compound, space group, system, functional, calculated energy gap [eV]
InB₂AlP₄, Amm2, -1% uniaxial strain along [001], HSE06@PBE, 1.1